Computed values

1. 10-µm-thick film of hexagonal (4H) carbon with a doping level of 2 × 10^15 cm^-3: PBEsol energy above the binaries 9.4 meV per atom
2. 0.66 µm of Al3InP4, doped to 1e15 cm⁻³: PBEsol energy above the binaries 8.6 meV per atom
3. 1.6 µm of GeSi, doped to 1e15 cm⁻³: PBEsol energy above the binaries 14.4 meV per atom
4. 0.7 µm GaP film with a doping density of 5 × 10^15 cm^-3: PBEsol energy above the binaries 0.0 meV per atom
5. +1.3%-strained GaIn3As4: PBEsol energy above the binaries 13.2 meV per atom
6. 0.92 µm Ga4As3P film with a doping density of 1 × 10^15 cm^-3: PBEsol energy above the binaries 6.2 meV per atom
7. −1.2%-strained GaSb: PBEsol energy above the binaries 0.0 meV per atom
8. −1.2%-strained Ga3InSb4: PBEsol energy above the binaries 13.3 meV per atom
9. 20 µm of 4H-BP, doped to 6.83e15 cm⁻³: PBEsol energy above the binaries 2.0 meV per atom
10. 4 µm of 2H-AlGaN2, doped to 2.3e16 cm⁻³: PBEsol energy above the binaries 7.9 meV per atom
11. 30 µm of 3C-GaN, doped to 2e15 cm⁻³: PBEsol energy above the binaries 6.5 meV per atom
12. cubic (3C) AlGa3N4 film 10 microns thick with a dopant density of 1 x 10^16 cm^-3: PBEsol energy above the binaries 11.9 meV per atom